Simulation summary

## tetragonal GdLuV2O8 (I-4m2)
DFT (r2SCAN) results
electron effective mass for density of states calculations: 0.79 m0
effective density of states in the conduction band at 300 K: 1.8e+19 cm^-3
energy separation to the next conduction band of the same spin: 0.57 eV
ΔE from CBM to opposite-spin CBM: 0.06 eV
hole effective mass m_p*: 5.2 m0
density of states effective mass of holes: 6.9 m0

## orthorhombic Zr2Au3Ga (Fmmm)
DFT (r2SCAN) results
Au–Ga nearest-neighbor distance: 2.58 Å
NN Zr–Zr separation: 2.91 Å

## ScPd4Sb (C2/m)
DFT (r2SCAN) results
mean atoms-in-molecules (AIM) basin volume for Sc: 10.1 Å3
mean atoms-in-molecules (AIM) basin volume for Pd: 17.6 Å3
mean atoms-in-molecules (AIM) basin volume for Sb: 18.6 Å3

## Am(BH4)2 (Fdd2)
DFT (r2SCAN) results
hole effective mass along [010]: 3.8 m0
hole eff. mass (a direction): 4.6 m0
hole effective mass along the c axis: 4.8 m0